First-principles data

[r²SCAN+rVV10] amorphous SiO2 surface carrying 4.1 × 10¹⁴ OH/cm², band of the symmetric C-H stretch of CH3 bonded to O (the higher in wavenumber of 2 such; one mode per cell) at the reacting site after the step O-H* + O-Hf(OMe)3* → (O)2Hf(OMe)2* + MeOH (earlier: Hf(OMe)4 monomer binds at O-H and loses OMe as MeOH), in-plane cell area of 1.5 nm² (remark: such values missed their lab check in r2SCAN+rVV10; one small patch, and a learned potential made the glass; the product may have lower forms): harmonic vibrational frequency = 2995 cm⁻¹, Morse-estimated fundamental ν_01 = 2863 cm⁻¹, harmonic frequency ω of the deuterated analog (D for H) = 2143 cm⁻¹